Calculated properties

Within r2SCAN+rVV10, the ligand transfer F* + Si(CH3)3(NMe2) → NMe2* + SiF(CH3)3, which hands NMe2 to the added Zr atom (originally bonded to 6 F) on β-ZrF$_4$(100) with one ZrF$_4$ adunit (A = 1.54 nm² per surface cell) (remark: this method missed its lab check on barriers; a lower path may exist) is found to have an E$_a$ from the adsorbed state of 1.17 eV, an apparent activation barrier relative to the separated reactants of -0.29 eV, a reverse barrier height referenced to the adsorbed products of 0.90 eV and an overall barrier height with desorption, max(E$_j$ − E$_i$) for state j after state i of 1.26 eV.

Within r2SCAN meta-GGA, an ordered alloy with Cd on 1 of 8 In sites in InP [No. 216] (charge-neutral In$_7$CdP$_8$ cell with F$\bar{4}$3m symmetry, sheared on the (111) plane in the [11$\bar{2}$] direction, remaining stresses relaxed to zero) is found to have a strain normal to the shear plane at 21% shear strain of -0.8 %, a strain normal to the shear plane at 24.5% shear strain of -1.1 %, a strain normal to the shear plane at 28% shear strain of -1.4 %, a strain normal to the shear plane at 31.5% shear strain of -1.7 %, a strain normal to the shear plane at 35% shear strain of -2.1 % and a strain normal to the shear plane at 38.5% shear strain of -2.5 %.